| compound | space group | theory | result |
|---|---|---|---|
| K2PtTe2 | Immm, no. 71 | r2SCAN+rVV10 | bulk modulus 28 GPa |
| TaV2MoO6 | R3, no. 146 | r2SCAN+U | elastic constant C11 261 GPa; elastic constant C12 118 GPa; elastic constant C13 158 GPa; elastic constant C33 282 GPa; elastic constant C44 118 GPa; elastic constant C14 -21.2 GPa |